First-principles data

Compound  Symmetry  Functional  Result
tetragonal V$_2$WRu  P4/mmm  r²SCAN  average QTAIM atomic volume of V 9.7 Å^3; average QTAIM atomic volume of W 17.9 Å^3; average QTAIM atomic volume of Ru 18.2 Å^3
NaCr2RhO8  C2/m  r²SCAN  average QTAIM atomic volume of Na 8.6 Å^3; average QTAIM atomic volume of Cr 7.4 Å^3; average QTAIM atomic volume of Rh 11.1 Å^3; average QTAIM atomic volume of O 15.4 Å^3
hexagonal LaMg$_{14}$Al  P$\bar{6}$m2  r²SCAN  average QTAIM atomic volume of La 52.3 Å^3; average QTAIM atomic volume of Mg 19.5 Å^3; average QTAIM atomic volume of Al 50.9 Å^3
orthorhombic Ba$_2$BiCu$_4$O$_8$  Cmmm  r2SCAN+U  average QTAIM atomic volume of Ba 22.4 Å^3; average QTAIM atomic volume of Bi 16.3 Å^3; average QTAIM atomic volume of Cu 11.4 Å^3; average QTAIM atomic volume of O 12.7 Å^3
ErWO4Br  P-1  r²SCAN  average QTAIM atomic volume of Er 13.2 Å^3; average QTAIM atomic volume of W 11.0 Å^3; average QTAIM atomic volume of O 15.8 Å^3; average QTAIM atomic volume of Br 35.0 Å^3
orthorhombic K$_2$Cu(CO$_3$)$_2$  Fdd2  r2SCAN+U  average QTAIM atomic volume of K 19.7 Å^3; average QTAIM atomic volume of Cu 12.3 Å^3; average QTAIM atomic volume of C 3.0 Å^3; average QTAIM atomic volume of O 15.7 Å^3
triclinic Ag$_3$Zn$_2$Ga$_3$  P$\bar{1}$  r²SCAN  average QTAIM atomic volume of Ag 18.5 Å^3; average QTAIM atomic volume of Zn 14.3 Å^3; average QTAIM atomic volume of Ga 16.5 Å^3
orthorhombic Y$_2$NiPd  Pmn2$_1$  r²SCAN  average QTAIM atomic volume of Y 16.6 Å^3; average QTAIM atomic volume of Ni 23.8 Å^3; average QTAIM atomic volume of Pd 27.9 Å^3
tetragonal RbInBr$_2$  P4/mmm  r2SCAN+rVV10  average QTAIM atomic volume of Rb 28.1 Å^3; average QTAIM atomic volume of In 33.6 Å^3; average QTAIM atomic volume of Br 43.8 Å^3
monoclinic Ca$_2$CoScO$_6$  P2$_1$/c  r2SCAN+U  average QTAIM atomic volume of Ca 11.3 Å^3; average QTAIM atomic volume of Co 6.3 Å^3; average QTAIM atomic volume of Sc 8.0 Å^3; average QTAIM atomic volume of O 12.4 Å^3
trigonal Ti$_9$In$_3$C$_2$  P$\bar{3}$m1  r²SCAN  average QTAIM atomic volume of Ti 12.6 Å^3; average QTAIM atomic volume of In 27.9 Å^3; average QTAIM atomic volume of C 14.2 Å^3
orthorhombic TaMoNi$_6$  Pmm2  r²SCAN  average QTAIM atomic volume of Ta 12.4 Å^3; average QTAIM atomic volume of Mo 13.0 Å^3; average QTAIM atomic volume of Ni 11.4 Å^3
monoclinic V$_4$Cr$_2$Si$_3$C$_3$  C2/c  r²SCAN  average QTAIM atomic volume of V 8.7 Å^3; average QTAIM atomic volume of Cr 9.0 Å^3; average QTAIM atomic volume of Si 16.1 Å^3; average QTAIM atomic volume of C 10.1 Å^3
tetragonal Rb2ThBr2Cl4  I4/mmm  r2SCAN+rVV10  average QTAIM atomic volume of Rb 30.6 Å^3; average QTAIM atomic volume of Th 19.9 Å^3; average QTAIM atomic volume of Br 39.9 Å^3; average QTAIM atomic volume of Cl 34.6 Å^3
monoclinic Ba$_8$As$_5$  C2/m  r2SCAN+rVV10  average QTAIM atomic volume of Ba 40.4 Å^3; average QTAIM atomic volume of As 56.1 Å^3
tetragonal Ba$_2$La$_4$Bi$_3$N$_2$  I4/mmm  r2SCAN+rVV10  average QTAIM atomic volume of Ba 30.7 Å^3; average QTAIM atomic volume of La 23.6 Å^3; average QTAIM atomic volume of Bi 51.9 Å^3; average QTAIM atomic volume of N 19.2 Å^3
MgVCoRu  F-43m  r²SCAN  average QTAIM atomic volume of Mg 4.6 Å^3; average QTAIM atomic volume of V 10.3 Å^3; average QTAIM atomic volume of Co 15.7 Å^3; average QTAIM atomic volume of Ru 21.2 Å^3
trigonal NaTlUCl$_6$  P$\bar{3}$1c  r2SCAN+U  average QTAIM atomic volume of Na 9.3 Å^3; average QTAIM atomic volume of Tl 34.3 Å^3; average QTAIM atomic volume of U 19.1 Å^3; average QTAIM atomic volume of Cl 36.5 Å^3
RbBrO4  Pnma  r²SCAN  average QTAIM atomic volume of Rb 26.0 Å^3; average QTAIM atomic volume of Br 9.4 Å^3; average QTAIM atomic volume of O 18.2 Å^3
orthorhombic SrMg$_4$Pt  Pmma  r²SCAN  average QTAIM atomic volume of Sr 23.3 Å^3; average QTAIM atomic volume of Mg 16.9 Å^3; average QTAIM atomic volume of Pt 57.8 Å^3
Ho4Ni10Ga21  C2/m  r²SCAN  average QTAIM atomic volume of Ho 15.3 Å^3; average QTAIM atomic volume of Ni 14.2 Å^3; average QTAIM atomic volume of Ga 15.3 Å^3
monoclinic CsCdZnCl$_5$  C2/c  r2SCAN+rVV10  average QTAIM atomic volume of Cs 36.9 Å^3; average QTAIM atomic volume of Cd 16.4 Å^3; average QTAIM atomic volume of Zn 12.6 Å^3; average QTAIM atomic volume of Cl 32.4 Å^3
trigonal La$_4$Ag$_3$Zn$_2$  P$\bar{3}$m1  r²SCAN  average QTAIM atomic volume of La 24.9 Å^3; average QTAIM atomic volume of Ag 26.7 Å^3; average QTAIM atomic volume of Zn 25.1 Å^3
monoclinic C$_8$H$_2$Cl$_2$O$_4$Zn  P2$_1$/c  r2SCAN+rVV10  average QTAIM atomic volume of Zn 10.2 Å^3; average QTAIM atomic volume of H 6.4 Å^3; average QTAIM atomic volume of C 8.5 Å^3; average QTAIM atomic volume of O 14.7 Å^3; average QTAIM atomic volume of Cl 31.9 Å^3